DFT (LDA) predicts that a NaCl-type scandium arsenide(001) slab (slab thickness = 16.2 Å) (remark: doubtful: it includes the strain energy of another functional's geometry) has a surface energy of 0.91 J/m2.

DFT (r2SCAN) predicts that the (100) surface of LaRuNAs [P4/nmm] (4.0 Å film) has a surface energy of 1.20 J/m2.